First-principles data

formula, case, functional, remark, energy of co-adsorption of both molecules prior to reaction (exothermic negative) [eV], overall reaction energy (isolated reactants to isolated products) [eV], final-state energy relative to the separated reactants (products still adsorbed) [eV], product desorption energy (total for both gas molecules) [eV]
amorphous SiO2 with a surface OH density of 4.1 nm⁻², "etch step (*O)Si(OH)3 + H2O(g) + H2O(g) → *OH + H2O(g) + Si(OH)4(g) (H2O breaking the last Si-O back bond, with a second H2O as the proton's relay; once the site has reacted with 2 H2O), reaction site: Si, initial bonds to O: 1.61, 1.61, 1.63 and 1.65 Å, bond broken: 1.63 Å, cell area: 1.45 nm²", HSE06-D3(BJ)//r²SCAN+rVV10, "not checked against measurements; one patch of a glass that a learned potential made; one site of one small amorphous model; the surface is metastable, as it has a lower form", -1.34, 0.74, -0.82, 1.56